Task: estimate the r2SCAN+rVV10 result for monoclinic ordered Sr2.5Ca0.5Sb2 [C2/m].
Answer: energy above the convex hull 94 meV atom⁻¹, cohesive energy 3.47 eV/atom, volumetric mass density 4.24 g/cc and DFT+SOC formation energy -1.160 eV/atom

Task: estimate the DFT (r2SCAN) result for tetragonal CaLa5In4 [P4/mmm].
Answer: density of states at the Fermi level 0.78 per eV per atom

Task: estimate the DFT (r2SCAN) result for cubic Ba4SrBi3O12 [Im-3m].
Answer: Drude plasma energy ħΩ_p 1.83 eV, root-mean-square Fermi velocity 3.95 ×10⁵ m/s and λ × ρ0 59.6 ×10⁻¹⁶ Ω m²

Q: What does DFT (r2SCAN) give for monoclinic barium calcium tungstate [C2/m]?
A: The energy spacing of the two uppermost valence bands is 0.00 eV.

Task: estimate the DFT (r2SCAN) result for tetragonal ordered Ga0.5Al0.5Se [I4/mcm].
Answer: Ga 4s PDOS per atom integrated over occupied states 1.8, mean energy of the filled gallium 4s states measured from the valence band edge -4.03 eV, Ga 4p PDOS per atom integrated over occupied states 1.0, Al 3p PDOS per atom integrated over occupied states 1.7, Se 4p PDOS per atom integrated over occupied states 4.6 and mean energy of the filled selenium 4p states measured from the valence band edge -2.61 eV

Q: What does DFT (r2SCAN) give for tetragonal La2IrPd3Ge4 [P-4m2] (remark: metallic, and in good metals electrons carry most of the heat)?
A: The Pugh ratio (K/G) is 3.61, the longitudinal speed of sound is 4.27 km/s, the shear sound velocity is 1.92 km/s, the Debye-averaged speed of sound is 2.16 km/s, the ΘD is 240 K and the minimum lattice thermal conductivity κ_min is 0.63 W m⁻¹ K⁻¹.

Q: What does DFT (r2SCAN) give for Zr2Ta [Cm]?
A: The worst-axis resistivity scaling figure of merit ρ0 × λ is 17.2 ×10⁻¹⁶ Ω m².

Q: What does r2SCAN+rVV10 give for Li2ZnI4 [Pnma]?
A: The Zn 3d PDOS per atom integrated over occupied states is 10, the mean energy of the filled zinc 3d states measured from the valence band edge is -6.10 eV, the I 5p PDOS per atom integrated over occupied states is 5.6 and the mean energy of the filled iodine 5p states measured from the valence band edge is -1.43 eV.

Q: What does r2SCAN+rVV10 give for ScBr3 [R-3]?
A: The single-crystal elastic constant C15 is -1.1 GPa.

Task: estimate the DFT (r2SCAN) result for orthorhombic Ti6AlGe3 [Cmcm].
Answer: net spin moment 0.0 μB/atom

Q: What does DFT (r2SCAN) give for orthorhombic Rh2InSi [Cmcm]?
A: The minimum Rh–Si interatomic distance is 2.40 Å and the minimum Rh–In interatomic distance is 2.83 Å.

Q: What does DFT (r2SCAN) give for tetragonal Tb2Ti2O5S2 [I4/mmm]?
A: The S 3p PDOS per atom integrated over occupied states is 4.7 and the mean energy of the filled sulfur 3p states measured from the valence band edge is -1.77 eV.

Q: What does DFT (r2SCAN) give for hexagonal SnNb3O6 [P6_3/mcm]?
A: The Drude plasma energy ħΩ_p is 2.07 eV, the root-mean-square Fermi velocity is 3.08 ×10⁵ m/s, the λ × ρ0 is 39.6 ×10⁻¹⁶ Ω m², the minimum plasma frequency is 0.22 eV, the highest plasma frequency ωp in any direction is 2.53 eV and the electrical resistivity times electron mean free path (ρ·λ) for transport along the best axis is 26.5 ×10⁻¹⁶ Ω m².

Q: What does r2SCAN shifted to the HSE06 gap give for orthorhombic Li2PaSe3 [Immm]?
A: The RI (long-wavelength limit) is 2.40, the high-frequency dielectric constant is 5.74, the index of refraction n for 589 nm light is 2.57, the long-wavelength birefringence is 0.120, the optical birefringence at 589 nm is 0.157 and the photon energy hν at the 1 per micron onset of direct absorption is 2.16 eV.

Task: estimate the DFT (r2SCAN) result for AlB2-type calcium disilicide.
Answer: absorptive part of the interband relative permittivity at 3 eV 9.7 and absorptive part of the interband relative permittivity at 5 eV 9.0

Task: estimate the r2SCAN+rVV10 result for C2H6O2 [P212121].
Answer: shear modulus G 7.9 GPa, modulus of elasticity in tension 19.7 GPa, negative ratio of transverse to axial strain 0.25, volumetric mass density 1.40 g/cc, bulk modulus −V(∂P/∂V) 12.7 GPa and A^U 1.2